Calculated properties

anisotropic Eliashberg theory in r²SCAN run on rhombohedral Nb2Ti2C3N (No. 166), spin-orbit: if heavy finished: anisotropic Eliashberg Tc with the r2SCAN functional (incl. SOC correction, if any) = 8.9 K
r2SCAN run on CaPtIr2O6 (Cmmm) (remark: the magnetic order is undecided) finished: largest local moment = 0.26 μB, J_s = 0.12 T, magnitude of the spin polarization at the Fermi level = 1 %, E(lowest non-FM order) − E(FM) = 0.0 meV per magnetic atom
r2SCAN run on hexagonal CuLuO2(10-10) slab (No. 194) finished: VBM depth below vacuum = 4.9 eV
r²SCAN+U run on monoclinic CuCa5O6 (No. 12) finished: largest local moment = 0.67 μB, J_s = 0.00 T, E(lowest non-FM order) − E(FM) = -1 meV per magnetic atom
r2SCAN run on BaReIrB2 (I-4m2) finished: cell volume per atom = 18 Å³/atom
HSE06 run on rhombohedral ordered BeSe0.8S0.2 (No. 160) finished: computed bandgap energy = 3.4 eV
Meep, on r²SCAN run on cubic AlTiOs2 (No. 225) finished: wire-grid ER (365 nm) = 48.4 dB, TM transmittance of the wire grid at 365 nm = 58 %
r2SCAN run on orthorhombic Ti2O3F2 (No. 71) finished: dimensionless Fröhlich parameter α (electrons) = 3.26, E_b of the large electron polaron = 299.9 meV, Fröhlich polaron mass for electrons = 3.452 m_0, hole Fröhlich coupling constant α = 4.74, large hole polaron binding energy = 447.3 meV, average LO phonon energy = 89 meV